Calculations on H migration by the interstitial mechanism in Zr (P63/mmc) with PBEsol on rescaled r2SCAN geometries (remark: the same calculation in r2SCAN missed its lab check on activation energies) yield a migration barrier for diffusion in three dimensions (without zero-point energy) of 0.43 eV and a migration barrier for diffusion in three dimensions (with zero-point energy from r2SCAN) of 0.47 eV. Calculations on InCl2(OH) → InCl(OH) + Cl (gas phase) with CCSD(T)//ωB97X-D3(BJ) (remark: not checked against measurements) yield a bond dissociation energy at 0 K of 3.73 eV. With ωB97M-V//ωB97X-D3(BJ), we obtain for the gas-phase dissociation SiCl(NMe2)⁻ → SiCl + NMe2⁻ (remark: not checked against measurements) a dissociation energy at 0 K of 3.75 eV. With transition-state theory on r2SCAN+rVV10, we obtain for (ethylcyclopentadienyl)(pyrrolyl)ruthenium adsorbed on a full inhibitor layer of acetic acid (bound by AcOH + NH2* → C2H3O2* + NH3; 4.3 per nm²), less one molecule per cell, on amorphous Si3N4 with 4.3 NH2 and 4.3 NH per nm² (1.16 nm² cell, gas at 10 Pa) (remark: not checked against measurements; one patch of a glass that a learned potential made; the slab has a lower form; with estimated vibrations) a log10 of the equilibrium fractional coverage by the intact molecule, ignoring reactions (250 °C) of -4.8. With PBEsol ΔSCF on r2SCAN+rVV10 geometries, we obtain for a Si atom (in H8NSi3; bonded to 2 H and N, and to O of the surface) of the adsorbed product of the step O-H* + SiH3(NSi2H6) → O-SiH2(NSi2H6)* + H2 on amorphous SiO2 with a surface OH density of 4.1 nm⁻² (coverage 0.69 per nm²) (remark: its lab check passed, but had no case like this; one small patch, and a learned potential made the glass; the surface is metastable, as it has a lower form; the product may have lower forms) a core-level Si 2p3/2 binding energy (from the vacuum level of the adsorbate-free surface, calibrated to one measured line) of 107.35 eV and a core-level Si 2p3/2 binding-energy shift (relative to the substrate's own line) of -1.24 eV. Calculations on atomic F coadsorbed with 7.3 preadsorbed CO per nm² on Ir(211) (1.09 nm² cell) with optB88-vdW//rev-vdW-DF2 (remark: the same calculation in rev-vdW-DF2 missed its lab check on clean surfaces; the layer rearranges into a lower form than its reference) yield an adsorption energy (negative if bound) of -3.82 eV and a change in adsorption energy from the clean surface (positive if weaker) of 0.40 eV. Calculations on CH3OH(a) → CH3(a) + OH(a) on fluorine-precovered molybdenum (110) at 10.7 F nm⁻² (1.12 nm² cell) with harmonic transition-state theory on r2SCAN+rVV10//rev-vdW-DF2 (remark: the same calculation in rev-vdW-DF2 missed its lab check on clean surfaces' barriers; the layer rearranges into a lower form than its reference; the layer has a lower arrangement that the search missed; counts from the reactant's rearranged layer; the top may be too high, as its layer is in a higher form than the reactant's) yield a log10 of the forward rate constant in s⁻¹ (200 °C) of 4.3, a log10 of the forward rate constant in s⁻¹ (300 °C) of 6.1 and a log10 of the forward rate constant in s⁻¹ (400 °C) of 7.4. With ωB97M-V//ωB97X-D3(BJ), we obtain for the gas-phase abstraction MoCl4 + CH3 → MoCl3 + CH3Cl (remark: this method missed its lab check on activation energies) an activation enthalpy at 298 K (from separated reactants, quartet path) of 39.4 kJ/mol.